amorphous SiO2 with 4.1 OH per nm², O atom (bonded to C and Ti, and to Si of the surface) of intact adsorbed Ti(OMe)4, coverage 0.69 per nm²; HSE06 ΔSCF on r2SCAN+rVV10 geometries (remark: its lab check passed, but had no case like this; one small patch, and a learned potential made the glass; the surface is metastable, as it has a lower form); O 1s BE (vs. E_vac of the adsorbate-free surface, one-point calibration to experiment): 538.49 eV; binding energy offset of the oxygen 1s photoemission peak from the substrate's own peak: 0.32 eV
amorphous HfO2 bearing 6.7 OH groups per square nanometer, O atom (bonded to H and C, and to Hf of the surface) of intact adsorbed iPrOH, areal coverage of 0.84 per square nanometer; r2SCAN ΔSCF on r2SCAN+rVV10 geometries (remark: its lab check passed, but had no case like this; one small patch, and a learned potential made the glass); O 1s BE (vs. E_vac of the adsorbate-free surface, one-point calibration to experiment): 537.83 eV; binding energy offset of the oxygen 1s photoemission peak from the substrate's own peak: 3.48 eV; initial-state contribution to the substrate-referenced oxygen 1s binding-energy shift: 2.13 eV; ΔBE_final(O 1s) vs. substrate peak: 1.35 eV